{"compound": "(110)-oriented chalcopyrite zinc tin diarsenide surface", "system": "t_film = 6.2 Å", "method": "SCAN", "ionisation energy [eV]": 5.10}
{"compound": "(11-20)-oriented GaAlN2 surface", "space_group": "P3m1, #156", "system": "t_film = 6.3 Å", "method": "PBEsol+D3(BJ)", "ionisation energy [eV]": 5.91}
{"compound": "WSSe", "space_group": "P-3m1, #164", "system": "sheet, 3-layer", "method": "PBE+D3(BJ)", "remark": "doubtful", "ionisation energy [eV]": 5.17}
{"compound": "BiSbI6", "space_group": "R3, #146", "system": "sheet, 2-layer", "method": "PBE+D3(BJ)", "ionisation energy [eV]": 6.14}